Computed values

formula & system & method & remark & result \\
\hline
aqueous cleavage of the Si-H bond of SiH(NH2)2-H (a cluster model of hydrogen-rich nitride or polysilazane) by F⁻ & plus 3 explicit H2O, etchant conc. 1 M, proceeding associatively & ωB97M-V/SMD//B3LYP-D4 & this method missed its lab check & ΔGRC relative to isolated reactants (T = 25 °C) 33.1 kJ/mol; free energy of activation from the separated reactants to the first transition state at 25 °C (Si–O bond formation with 2 hydrogen transfers) 88.9 kJ/mol; G_rel of the 1st intermediate (adduct, T = 25 °C, referenced to separated reactants) 8.3 kJ/mol; ΔG_TS2 relative to the free reactants (Si-F bond forming, T = 25 °C) 62.5 kJ/mol; ΔG of the second intermediate vs. separated reactants (adduct, 25 °C) 33.5 kJ/mol; TS3 free energy vs. free reactants (Si-H bond rupture, 25 °C) 80.2 kJ/mol \\
aqueous cleavage of the Sn-O bond of Sn(OH)3-OSn(OH)2CH3 (a cluster model of a tin-oxo resist) by H2O2 (keeping its O-O bond) & 3 additional explicit water molecules, 1 M etchant, pathway in which the metal first binds the incoming group & ωB97M-V/C-PCM//B3LYP-D4 & this method missed its lab check; includes the metal's uptake of water; the metal may hold too few waters; forms with a further bridge, which can be much lower, were left out & ΔGRC relative to isolated reactants (T = 25 °C) -56.7 kJ/mol; first transition-state free energy referenced to the reactants at infinite separation (tin–oxygen bond formation, 25 °C) -33.3 kJ/mol; free-energy difference at 25 °C (first intermediate, with the bond intact and a non-water entering group attached to the metal, minus separated reactants) -57.1 kJ/mol; relative free energy of the bond-intact second intermediate bearing a new non-aqua ligand on the metal (25 °C, sum of isolated reactants set to zero) -47.9 kJ/mol; TS3 free energy vs. free reactants (Sn-O bond rupture, 25 °C) -12.8 kJ/mol; relative free energy of the product complex (PC) at 25 °C, with the sum of the isolated reactants set to zero -30.2 kJ/mol \\
the aqueous cleavage of the Si-H bond of Si(SiH3)3-H (a cluster model of silicon) by OH⁻ & 1 further explicit water, etchant at 1 mol/L, associative path & DLPNO-CCSD(T)/CBS//B3LYP-D4 plus ωB97M-V/SMD solvation & this method missed its lab check; with so few waters the separated reactants lie too high, so the etchant seems too reactive & ΔGRC relative to isolated reactants (T = 25 °C) 29.5 kJ/mol; first transition-state free energy referenced to the reactants at infinite separation (silicon–oxygen bond formation, 25 °C) 40.0 kJ/mol; ΔG(INT) vs. separated reactants (adduct, 25 °C) 15.3 kJ/mol; free energy of the second transition state (Si–H bond breaking and hydrogen transfer) with respect to the isolated reactants at 25 °C 59.6 kJ/mol; relative free energy of the product complex (PC) at 25 °C, with the sum of the isolated reactants set to zero -60.8 kJ/mol \\
Si–N bond cleavage in the silicon nitride cluster model Si(NHSiH3)F2-NHSiH3 by F⁻ with NH4⁺ in aqueous solution & 3 additional explicit water molecules, 1 M preassociated etchant, associative pathway & r2SCAN-D4/SMD//B3LYP-D4 & this method missed its lab check & ΔGRC relative to isolated reactants (T = 25 °C) 16.4 kJ/mol; first transition-state free energy referenced to the reactants at infinite separation (silicon–fluorine bond formation, 25 °C) 24.4 kJ/mol; G_rel of the 1st intermediate (adduct, T = 25 °C, referenced to separated reactants) -13.5 kJ/mol; ΔG(separated reactants → TS2) at 25 °C (H transfer) 14.5 kJ/mol; ΔG of the second intermediate vs. separated reactants (adduct, 25 °C) 7.2 kJ/mol; free-energy change at 25 °C on going from the isolated reactants to the third transition state (formation of the Si-O bond) 40.7 kJ/mol \\
WO2(OH)-OWO2OH + NH2OH(aq) (W–O cleavage, attack via the etchant's O, WO3 cluster model) & 3 additional explicit water molecules, 1 M etchant, pathway in which the metal first binds the incoming group & ωB97M-V/SMD//B3LYP-D4 & this method missed its lab check; includes the metal's uptake of water; the metal may hold too few waters; forms with a further bridge, which can be much lower, were left out & ΔGRC relative to isolated reactants (T = 25 °C) -54.4 kJ/mol; G_rel of the W–O bond-forming, H-transfer transition state TS1 (25 °C, zero at separated reactants) -39.7 kJ/mol; intermediate free energy referenced to the free reactants (bond not yet broken, entering group other than water bonded to the metal, 25 °C) -71.0 kJ/mol; ΔG of TS2 vs. separated reactants (W–O cleavage, 25 °C) -29.2 kJ/mol; relative free energy of the product complex (PC) at 25 °C, with the sum of the isolated reactants set to zero -33.3 kJ/mol \\
the aqueous cleavage of the Si-O bond of Si(OSiH3)F2-OSiH3 (a cluster model of SiO2) by HF2⁻ & 4 further explicit waters, etchant at 1 mol/L, associative path & ωB97M-V/C-PCM//B3LYP-D4 & this method missed its lab check & ΔGRC relative to isolated reactants (T = 25 °C) 33.6 kJ/mol; G_rel of the 1st intermediate (adduct, T = 25 °C, referenced to separated reactants) -0.8 kJ/mol; free energy of the Si–F bond-forming/H-transfer transition state TS2 at 25 °C relative to the reactants at infinite separation 31.3 kJ/mol; ΔG of the second intermediate vs. separated reactants (adduct, 25 °C) 1.8 kJ/mol; free energy of adduct intermediate IM3 with respect to the isolated reactants at 25 °C -8.0 kJ/mol; TS4 Gibbs energy ΔG referenced to the separate reactants at 25 °C (Si–O bond rupture) 10.4 kJ/mol \\
aqueous Ge–Ge hydrolysis of the germanium model cluster GeH2(GeH3)–GeH3 & direct reaction in pure water with 6 more waters included explicitly, no intermediate adduct & ωB97M-V/SMD//B3LYP-D4 & this method missed its lab check & ΔGRC relative to isolated reactants (T = 25 °C) 18.6 kJ/mol; intermediate free energy referenced to the free reactants (bond broken, entering group bonded to the centre, 25 °C) 158.6 kJ/mol; relative free energy of the product complex (PC) at 25 °C, with the sum of the isolated reactants set to zero 39.3 kJ/mol \\
aqueous oxidation of the Si-Ge bond of Si(OH)2-Ge on an edge of a ten-atom cage cut from silicon and capped with H, as on a (100) face, with Si elsewhere (a cluster model of SiGe) by peracetic acid & stepwise oxidative pathway, 1 M etchant, 3 added explicit waters & LC-ωPBE-D3(BJ)/SMD//B3LYP-D4 & this method missed its lab check & ΔGRC relative to isolated reactants (T = 25 °C) 8.6 kJ/mol; G_rel of the Si–O bond-forming, H-transfer transition state TS1 (25 °C, zero at separated reactants) 72.9 kJ/mol; ΔG(INT) vs. separated reactants (adduct, 25 °C) 73.5 kJ/mol; ΔG(isolated reactants → TS2) at 25 °C (Ge-O forms while Si-Ge and O-O break in TS2) 85.7 kJ/mol; relative free energy of the product complex (PC) at 25 °C, with the sum of the isolated reactants set to zero -434.4 kJ/mol \\
the aqueous cleavage of the Si-N bond of SiF3-NHSiH3 (a cluster model of silicon nitride) by OH⁻ & no further explicit waters, etchant at 1 mol/L, associative path & PBE0-D3(BJ)/SMD//B3LYP-D4 & this method missed its lab check; with so few waters the separated reactants lie too high, so the etchant seems too reactive & ΔGRC relative to isolated reactants (T = 25 °C) -49.9 kJ/mol; G_rel of the Si–O bond-forming, H-transfer transition state TS1 (25 °C, zero at separated reactants) 7.0 kJ/mol; ΔG(INT) vs. separated reactants (adduct, 25 °C) -127.7 kJ/mol; Gibbs free energy of TS2 (Si–N bond cleavage with H transfer) relative to the separated reactants at 25 °C -20.7 kJ/mol; relative free energy of the product complex (PC) at 25 °C, with the sum of the isolated reactants set to zero -103.7 kJ/mol \\
aqueous-phase reaction of HF plus HCl with the low-k SiCOH model cluster Si(OSiH3)(CH3)2–OSiH3 that breaks the Si–O bond & 3 additional explicit water molecules, 1 M preassociated etchant, associative pathway & r2SCAN-D4/SMD//B3LYP-D4 & this method missed its lab check & ΔGRC relative to isolated reactants (T = 25 °C) 30.5 kJ/mol; free energy of activation from the separated reactants to the first transition state at 25 °C (Si–F bond formation with 3 hydrogen transfers) 77.7 kJ/mol; ΔG(INT) vs. separated reactants (adduct, 25 °C) 75.3 kJ/mol; relative free energy of the product complex (PC) at 25 °C, with the sum of the isolated reactants set to zero 20.4 kJ/mol \\
the aqueous cleavage of the Si-O bond of Si(OH)3-OAl(OH)2(H2O) (a cluster model of a silicate of Al) by H3PO4 & 3 further explicit waters, etchant at 1 mol/L, associative path & LC-ωPBE-D3(BJ)/SMD//B3LYP-D4 & this method missed its lab check; includes the metal's uptake of water; the metal may hold too few waters; forms with a further bridge, which can be much lower, were left out & ΔGRC relative to isolated reactants (T = 25 °C) -25.5 kJ/mol; G_rel of the Si–O bond-forming, H-transfer transition state TS1 (25 °C, zero at separated reactants) 17.9 kJ/mol; ΔG(INT) vs. separated reactants (adduct, 25 °C) 12.8 kJ/mol; ΔG of TS2 vs. separated reactants (Si–O cleavage, 25 °C) 39.0 kJ/mol \\
Si-H bond oxidation by H2O2 with NH3 in aqueous solution, SiH(GeH3)2-H cluster model of SiGe & microsolvated by 3 additional waters, 1 M etchant with its components preassociated, oxidation via a stepwise route & PBE0-D3(BJ)/SMD//B3LYP-D4 & this method missed its lab check & ΔGRC relative to isolated reactants (T = 25 °C) 24.9 kJ/mol; G_rel of the Si–O bond-forming, H-transfer transition state TS1 (25 °C, zero at separated reactants) 60.7 kJ/mol; ΔG(INT) vs. separated reactants (adduct, 25 °C) 51.5 kJ/mol; ΔG(isolated reactants → TS2) at 25 °C (H-O forms while Si-H and O-O break in TS2) 100.4 kJ/mol; relative free energy of the product complex (PC) at 25 °C, with the sum of the isolated reactants set to zero -386.1 kJ/mol \\
reaction of the OH⁻ anion with Si(OH)3–Ge(SiH3)3 (model compound for SiGe) that cleaves the Si–Ge linkage in water & plus 3 explicit H2O, etchant conc. 1 M, proceeding associatively & ωB97M-V/SMD//B3LYP-D4 & this method missed its lab check & ΔGRC relative to isolated reactants (T = 25 °C) -19.9 kJ/mol; G_rel of the Si–O bond-forming, H-transfer transition state TS1 (25 °C, zero at separated reactants) 36.6 kJ/mol; G_rel of the 1st intermediate (adduct, T = 25 °C, referenced to separated reactants) -7.6 kJ/mol; second-intermediate free energy referenced to the free reactants (bond broken, entering group bonded to the centre, 25 °C) -71.7 kJ/mol; Gibbs free energy of TS3 (H transfer) relative to the separated reactants at 25 °C -42.7 kJ/mol; relative free energy of the product complex (PC) at 25 °C, with the sum of the isolated reactants set to zero -92.2 kJ/mol \\
the aqueous cleavage of the Si-N bond of Si(NH2)3-NH2 (a cluster model of silicon nitride) by H3PO4 & no further explicit waters, etchant at 1 mol/L, associative path & DLPNO-CCSD(T)/CBS//B3LYP-D4 plus ωB97M-V/SMD solvation & this method missed its lab check & ΔGRC relative to isolated reactants (T = 25 °C) -28.4 kJ/mol; G_rel of the Si–O bond-forming, H-transfer transition state TS1 (25 °C, zero at separated reactants) -8.9 kJ/mol; ΔG(INT) vs. separated reactants (adduct, 25 °C) -95.4 kJ/mol; ΔG of TS2 vs. separated reactants (Si–N cleavage, 25 °C) -59.3 kJ/mol; relative free energy of the product complex (PC) at 25 °C, with the sum of the isolated reactants set to zero -106.4 kJ/mol \\
aqueous cleavage of the Si-O bond of Si(CH=CH2)(CH3)2-OSiH3 (a cluster model of a silylated oxide or low-k film) by HF with H3O⁺ & 3 more waters included explicitly, 1 mol dm⁻³ etchant with its components already associated, proceeds directly with no adduct & r2SCAN-D4/SMD//B3LYP-D4 & this method missed its lab check & ΔGRC relative to isolated reactants (T = 25 °C) 26.5 kJ/mol; transition-state free energy at 25 °C for silicon–fluorine bond formation, silicon–oxygen bond cleavage and 3 hydrogen transfers, referenced to infinitely separated reactants 83.7 kJ/mol; relative free energy of the product complex (PC) at 25 °C, with the sum of the isolated reactants set to zero 15.0 kJ/mol \\
the aqueous cleavage of the Si-O bond of Si(OH)2-O in the ring Si(OH)2O(SiH2O)4 (a cluster model of SiO2) by HF2⁻ with NH4⁺ & 3 further explicit waters, etchant at 1 mol/L, its parts already together, associative path & ωB97M-V/C-PCM//B3LYP-D4 & this method missed its lab check & ΔGRC relative to isolated reactants (T = 25 °C) 8.2 kJ/mol; first transition-state free energy referenced to the reactants at infinite separation (silicon–fluorine bond formation, 25 °C) 42.8 kJ/mol; G_rel of the 1st intermediate (adduct, T = 25 °C, referenced to separated reactants) 25.4 kJ/mol; ΔG of the second intermediate vs. separated reactants (adduct, 25 °C) 32.1 kJ/mol; TS3 free energy vs. free reactants (Si-O bond rupture, 25 °C) 41.4 kJ/mol; relative free energy of the product complex (PC) at 25 °C, with the sum of the isolated reactants set to zero 12.0 kJ/mol \\